First-principles data

tetragonal (P4mm) PbTiO3(001) sandwiched between short-circuited Pt(001) electrodes, 17-cation-plane film, TiO2-ended, fcc Pt epitaxially strained to the film, abrupt interfaces, one polar domain, outermost cation layer at the top interface 100 % Al, positive bound charge at the top interface
functional: PBEsol with a finer k-mesh on r2SCAN+rVV10 geometries
remark: the same calculation in HSE06 missed its lab check; carriers spilled into the film in r2SCAN+rVV10, so barriers and fields reflect a pinned band edge, not the interface
electron barrier height for polarization directed away from the interface: 0.64 eV
n-type SBH (polarization into the interface): -0.08 eV
EF − EV at the interface that the polarisation points away from: 1.03 eV
hole Schottky barrier height with polarization pointing toward the interface: 1.75 eV

(001) slab of ZrO2 in the polar orthorhombic Pca2_1 phase between the LaO faces of shorted LaNiO3(001) electrodes, film of 8 cation planes, cubic perovskite LaNiO3 strained to match the film, sharp interfaces with a single domain, polarization referenced to cubic fluorite
functional: RPBE on r2SCAN+rVV10 geometries
remark: the same calculation in HSE06 missed its lab check; the electrode is strained by up to 5.7%; an electrode reconstructed
electron barrier height for polarization directed away from the interface: 2.51 eV
n-type SBH (polarization into the interface): 2.16 eV
EF − EV at the interface that the polarisation points away from: 1.40 eV
hole Schottky barrier height with polarization pointing toward the interface: 1.74 eV

ferroelectric o-phase (Pca21) Hf0.5Zr0.5O2 (001) layer between two grounded W (110) contacts, 8-cation-layer film, cation-ordered, strained bcc W electrodes matching the film, abrupt single domain, cubic fluorite taken as zero polarization, Mo in place of W in the top electrode's first plane, the top interface at the tail of P
functional: r2SCAN+rVV10
remark: the same calculation in HSE06 missed its lab check
electron barrier height for polarization directed away from the interface: 1.63 eV
n-type SBH (polarization into the interface): 2.04 eV
EF − EV at the interface that the polarisation points away from: 2.99 eV
hole Schottky barrier height with polarization pointing toward the interface: 2.58 eV

ferroelectric o-phase (Pca21) ZrO2 (001) layer between two grounded Ti-terminated TiN (111) contacts, 8 cation planes thick, rock-salt TiN strained to fit the film, abrupt single-domain model, polarization counted from cubic fluorite, with 1 O added for each outermost cation at its top interface, polarized toward the top interface
functional: TASK on r2SCAN+rVV10 geometries
remark: the same calculation in HSE06 missed its lab check
electron barrier height for polarization directed away from the interface: 1.16 eV
n-type SBH (polarization into the interface): 1.40 eV
EF − EV at the interface that the polarisation points away from: 4.00 eV
hole Schottky barrier height with polarization pointing toward the interface: 3.76 eV